DFT results

ordered Cd0.5Zn0.5Te [R3m, no. 160] / vdW-DF-cx+U / hole effective mass mh* harmonically averaged over directions 0.186 m_e
YScGa2N4 [P2/m, no. 10], same cell size and shape as YScAl2N4 / PET-OMat-S (machine-learned potential) / K0 232 GPa